Simulation summary

LaPtGe2 (space group Cmcm) / r2SCAN / G: 48.2 GPa / E-modulus: 126 GPa / negative ratio of transverse to axial strain: 0.30 / ρ: 9.39 g/cm³ / bulk modulus −V(∂P/∂V): 106 GPa / universal elastic anisotropy (A$_{U}$): 0.09
olivine-type Mn$_{2}$SnSe$_{4}$ / r2SCAN+rVV10 / G: 22.5 GPa / E-modulus: 58.9 GPa / negative ratio of transverse to axial strain: 0.31 / ρ: 5.31 g/cm³ / bulk modulus −V(∂P/∂V): 51.0 GPa / universal elastic anisotropy (A$_{U}$): 0.40
Na2Cu(NO3)4 (space group P21/c) / r2SCAN / G: 11.4 GPa / E-modulus: 29.6 GPa / negative ratio of transverse to axial strain: 0.30 / ρ: 2.47 g/cm³ / bulk modulus −V(∂P/∂V): 23.8 GPa / universal elastic anisotropy (A$_{U}$): 0.50
ReBr$_{3}$ (space group R$\bar{3}$m) / r2SCAN+rVV10 / G: 8.2 GPa / E-modulus: 20.9 GPa / negative ratio of transverse to axial strain: 0.27 / ρ: 5.93 g/cm³ / bulk modulus −V(∂P/∂V): 12.8 GPa / universal elastic anisotropy (A$_{U}$): 2.0 [experiment: ReBr3 (phase not stated): density = 6.1 g/cm³]
Y$_{8}$CoCu$_{2}$ (space group C2/m) / r2SCAN / G: 24.0 GPa / E-modulus: 62.4 GPa / negative ratio of transverse to axial strain: 0.30 / ρ: 5.24 g/cm³ / bulk modulus −V(∂P/∂V): 51.8 GPa / universal elastic anisotropy (A$_{U}$): 0.68
Ta2MnCoIr2Zn2 (space group P-4m2) / r2SCAN / G: 71.1 GPa / E-modulus: 191 GPa / negative ratio of transverse to axial strain: 0.34 / ρ: 14.2 g/cm³ / bulk modulus −V(∂P/∂V): 204 GPa / universal elastic anisotropy (A$_{U}$): 3.4
AuFe$_3$N (space group Pm$\bar{3}$m) / r2SCAN / G: 88.2 GPa / E-modulus: 231 GPa / negative ratio of transverse to axial strain: 0.31 / ρ: 10.7 g/cm³ / bulk modulus −V(∂P/∂V): 200 GPa / universal elastic anisotropy (A$_{U}$): 0.14
NaMgCl3 (space group R-3) / r2SCAN / G: 15.0 GPa / E-modulus: 38.8 GPa / negative ratio of transverse to axial strain: 0.29 / ρ: 2.24 g/cm³ / bulk modulus −V(∂P/∂V): 31.3 GPa / universal elastic anisotropy (A$_{U}$): 0.24